First-principles data

* 5-layer stack of MoS2 in AbA BaB CbC BcB CbC stacking, stacking listed bottom to top, anions in uppercase: rev-vdW-DF2 with spin-orbit coupling (remark: not checked against measurements) VB edge position at Γ relative to E_vac on the upper side -5.510 eV, proportion of the valence-band-edge state localised in layer 1 from the bottom 11 %, proportion of the valence-band-edge state localised in layer 2 from the bottom 41 %, proportion of the valence-band-edge state localised in layer 3 from the bottom 34 %, proportion of the valence-band-edge state localised in layer 4 from the bottom 13 %, proportion of the valence-band-edge state localised in layer 5 from the bottom 2 %
* antiparallel bilayer of Bi2Se3 on InSe in AbbA CbAcB stacking, bottom-up stacking notation, uppercase anions, strained into a commensurate 1×1 cell: rev-vdW-DF2 (remark: not checked against measurements) valence band maximum with respect to the top-surface vacuum level -5.766 eV, E_CBM w.r.t. the vacuum above the top surface -5.117 eV
* vdW heterostructure of one WSe2 layer atop two MoSe2 layers stacked AbA BaB AbA, bottom-up stacking notation, uppercase anions, strained into a commensurate 1×1 cell: LDA (remark: not checked against measurements) valence band maximum with respect to the top-surface vacuum level -5.181 eV, E_CBM w.r.t. the vacuum above the top surface -4.240 eV
* a parallel bilayer of WS2 in AbA BcB stacking, at -1% biaxial strain, sites lettered from the bottom, anions in capitals: rev-vdW-DF2 (remark: not checked against measurements) valence band maximum with respect to the top-surface vacuum level -5.661 eV, E_CBM w.r.t. the vacuum above the top surface -4.184 eV
* R-type WSe2 homobilayer with AbA BcB stacking, biaxially strained by +1%, stacking written from the bottom layer up, anion sites capitalized: rev-vdW-DF2 (remark: not checked against measurements) valence band maximum with respect to the top-surface vacuum level -5.197 eV, E_CBM w.r.t. the vacuum above the top surface -3.919 eV
* 3-layer stack of BN in Ab Ba Ab stacking, stacking listed bottom to top, anions in uppercase: HSE06 on r2SCAN+rVV10 geometries (remark: not checked against measurements) vacuum-aligned VBM (upper-side vacuum as zero, at 0.93 of the Γ-to-K path) -6.614 eV, proportion of the valence-band-edge state localised in layer 1 from the bottom 28 %, proportion of the valence-band-edge state localised in layer 2 from the bottom 44 %, proportion of the valence-band-edge state localised in layer 3 from the bottom 28 %, conduction band minimum at M relative to the top vacuum level -0.942 eV, share of the CBM partial charge density in layer 1 from the bottom 23 %
* two-quintuple-layer α-In2Se3 slab with stacking sequence AbBcA-BaCcB and both tetrahedral sides turned away from the van der Waals gap, biaxially strained by +4%, stacking written from the bottom layer up, anion sites capitalized: HSE06 on r2SCAN+rVV10 geometries (remark: not checked against measurements) vacuum-aligned VBM (upper-side vacuum as zero, at 0.44 of the Γ-to-K path) -5.539 eV, proportion of the valence-band-edge state localised in layer 1 from the bottom 50 %, proportion of the valence-band-edge state localised in layer 2 from the bottom 50 %, Γ-point CB edge position vs. top vacuum level -4.631 eV, share of the CBM partial charge density in layer 1 from the bottom 52 %, share of the CBM partial charge density in layer 2 from the bottom 48 %
* MoS2 monolayer on a polar single-layer α-In2Se3 substrate, √7×√7 on 2×2 cells, rotated by 19°, the polar layer strained to fit, the polar layer's dipole away from MoS2, which lies on its sixfold side: optB86b-vdW (remark: not checked against measurements) valence band maximum with respect to the top-surface vacuum level -6.117 eV, E_CBM w.r.t. the vacuum above the top surface -5.705 eV
* an antiparallel bilayer of ZrSe2 in AbC AcB stacking, at -2% biaxial strain, sites lettered from the bottom, anions in capitals: LDA (remark: not checked against measurements; rough, as the gap is nearly or fully closed) valence band maximum with respect to the top-surface vacuum level -5.401 eV, E_CBM w.r.t. the vacuum above the top surface -5.495 eV
* bilayer heterostructure of H-MoSTe atop WSe2 (stacking sequence AbA BaB, Te-Mo-S with Te at the interface), bottom-up stacking notation, uppercase anions, strained into a commensurate 1×1 cell: r2SCAN+rVV10 (remark: not checked against measurements) VB edge position at Γ relative to E_vac on the upper side -6.125 eV, proportion of the valence-band-edge state localised in layer 1 from the bottom 2 %, proportion of the valence-band-edge state localised in layer 2 from the bottom 98 %, conduction band minimum at K relative to the top vacuum level -5.230 eV, share of the CBM partial charge density in layer 1 from the bottom 100 %, share of the CBM partial charge density in layer 2 from the bottom 0.00 %
* R-type MoSe2 homobilayer with AbA BcB stacking, under a normal load of 8 GPa, stacking sequence read from the bottom, uppercase = anion: r2SCAN+rVV10 (remark: not checked against measurements) VB edge position at Γ relative to E_vac on the upper side -4.925 eV, proportion of the valence-band-edge state localised in layer 1 from the bottom 46 %, proportion of the valence-band-edge state localised in layer 2 from the bottom 54 %, conduction band minimum at K relative to the top vacuum level -4.211 eV, share of the CBM partial charge density in layer 1 from the bottom 100 %, share of the CBM partial charge density in layer 2 from the bottom 0.00 %
* parallel-stacked bilayer PtS2 (AbC AbC), stacking listed bottom to top, anions in uppercase: rev-vdW-DF2 (remark: not checked against measurements) valence band maximum with respect to the top-surface vacuum level -5.838 eV, E_CBM w.r.t. the vacuum above the top surface -5.001 eV
* bilayer heterostructure of H-WSTe atop WSe2 (stacking sequence AbA CaC, S-W-Te with S at the interface), bottom-up stacking notation, uppercase anions, strained into a commensurate 1×1 cell: rev-vdW-DF2 with spin-orbit coupling (remark: not checked against measurements) VBM energy at K with the top-side vacuum level set to zero -3.696 eV, proportion of the valence-band-edge state localised in layer 1 from the bottom 99 %, proportion of the valence-band-edge state localised in layer 2 from the bottom 1 %, conduction band minimum at 0.56 of the way along Γ–K relative to the top vacuum level -3.344 eV, share of the CBM partial charge density in layer 1 from the bottom 4 %, share of the CBM partial charge density in layer 2 from the bottom 96 %
* an SnS-type monolayer of SnS, at +4% biaxial strain, relaxed from a polar start: PBEsol with spin-orbit coupling (remark: not checked against measurements) valence band maximum relative to the vacuum above (at 0.79 of the way from Γ to X) -4.873 eV, conduction band minimum relative to the vacuum above (at 0.80 of the way from Γ to X) -3.503 eV
* parallel heterobilayer of SnSe2 on ZrSe2 with AbC AbC stacking, bottom-up stacking notation, uppercase anions, strained into a commensurate 1×1 cell: optB86b-vdW (remark: not checked against measurements) valence band maximum with respect to the top-surface vacuum level -5.830 eV, E_CBM w.r.t. the vacuum above the top surface -5.455 eV
* bilayer of WSSe (S-W-Se from the bottom) in AbA CbC stacking, stacking listed bottom to top, anions in uppercase: HSE06 on r2SCAN+rVV10 geometries (remark: not checked against measurements) VB edge position at Γ relative to E_vac on the upper side -4.711 eV, proportion of the valence-band-edge state localised in layer 1 from the bottom 84 %, proportion of the valence-band-edge state localised in layer 2 from the bottom 16 %, conduction band minimum at K relative to the top vacuum level -3.263 eV, share of the CBM partial charge density in layer 1 from the bottom 0.00 %, share of the CBM partial charge density in layer 2 from the bottom 100 %
* parallel bilayer of CdI2-type ZnCl2 on H-MoTe2 in AbA CaB stacking, bottom-up stacking notation, uppercase anions, strained into a commensurate 1×1 cell: rev-vdW-DF2 with spin-orbit coupling (remark: not checked against measurements) VBM energy at K with the top-side vacuum level set to zero -4.819 eV, proportion of the valence-band-edge state localised in layer 1 from the bottom 100 %, proportion of the valence-band-edge state localised in layer 2 from the bottom 0.00 %, conduction band minimum at K relative to the top vacuum level -3.835 eV, share of the CBM partial charge density in layer 1 from the bottom 100 %, share of the CBM partial charge density in layer 2 from the bottom 0.00 %
* vertical heterostructure of one HfSe2 monolayer on one polar α-In2Se3-type Ga2Se3 monolayer, 1×1/1×1 interface, polar sheet strained to commensurability, its P toward HfSe2, contact on its CN = 4 side: rev-vdW-DF2 with spin-orbit coupling (remark: not checked against measurements; rough, as the gap is nearly or fully closed) valence band edge relative to the vacuum level above the top surface (at 0.28 of the distance from Γ to M) -5.191 eV, proportion of the valence-band-edge state localised in layer 1 from the bottom 100 %, proportion of the valence-band-edge state localised in layer 2 from the bottom 0.00 %, conduction band minimum at M relative to the top vacuum level -5.197 eV, share of the CBM partial charge density in layer 1 from the bottom 2 %, share of the CBM partial charge density in layer 2 from the bottom 98 %
* single layer of SnS-type GeSe, biaxial strain of -4%, optimized from a polar starting geometry: PBEsol (remark: not checked against measurements) valence band maximum with respect to the top-surface vacuum level -3.555 eV, E_CBM w.r.t. the vacuum above the top surface -3.365 eV
* parallel heterobilayer of PtS2 on HfS2 with AbC AbC stacking, bottom-up stacking notation, uppercase anions, strained into a commensurate 1×1 cell: optB86b-vdW (remark: not checked against measurements) valence band maximum with respect to the top-surface vacuum level -6.318 eV, E_CBM w.r.t. the vacuum above the top surface -5.475 eV
* NbOI2-type phase of monolayer NbOI2, biaxial strain of -4%, optimized from a polar starting geometry: HSE06 on r2SCAN+rVV10 geometries (remark: not checked against measurements; it has no polar well) VB edge position at Γ relative to E_vac on the upper side -5.485 eV, Γ-point CB edge position vs. top vacuum level -4.173 eV
* stack of MoS2, MoS2 and WS2 (bottom to top) in AbA BcB CbC stacking, bottom-up stacking notation, uppercase anions, strained into a commensurate 1×1 cell: rev-vdW-DF2 (remark: not checked against measurements) valence band maximum with respect to the top-surface vacuum level -5.547 eV, E_CBM w.r.t. the vacuum above the top surface -4.471 eV
* 4-layer stack of H-MoTe2 in AbA BcB AbA BcB stacking, stacking listed bottom to top, anions in uppercase: rev-vdW-DF2 with spin-orbit coupling (remark: not checked against measurements) VBM energy at K with the top-side vacuum level set to zero -4.948 eV, proportion of the valence-band-edge state localised in layer 1 from the bottom 1 %, proportion of the valence-band-edge state localised in layer 2 from the bottom 44 %, proportion of the valence-band-edge state localised in layer 3 from the bottom 2 %, proportion of the valence-band-edge state localised in layer 4 from the bottom 53 %, conduction band minimum at 0.63 of the way along Γ–K relative to the top vacuum level -4.156 eV
* parallel heterobilayer of PtSe2 on GaSe with AbbA CaB stacking, bottom-up stacking notation, uppercase anions, strained into a commensurate 1×1 cell: rev-vdW-DF2 with spin-orbit coupling (remark: not checked against measurements) vacuum-aligned VBM (upper-side vacuum as zero, at 0.25 of the Γ-to-K path) -5.545 eV, proportion of the valence-band-edge state localised in layer 1 from the bottom 35 %, proportion of the valence-band-edge state localised in layer 2 from the bottom 65 %, vacuum-aligned CBM (top-side vacuum, 0.48 of the way from Γ to M) -4.548 eV, share of the CBM partial charge density in layer 1 from the bottom 6 %, share of the CBM partial charge density in layer 2 from the bottom 94 %
* single layer of SnS-type SnTe, initially polar structure relaxed at +4% zigzag strain and fixed armchair cell length: PBEsol with spin-orbit coupling (remark: not checked against measurements; it has no polar well) vacuum-aligned VBM (upper-side vacuum as zero, at 0.80 of the Γ-to-Y path) -4.070 eV, conduction band minimum relative to the vacuum above (at 0.80 of the way from Γ to X) -3.768 eV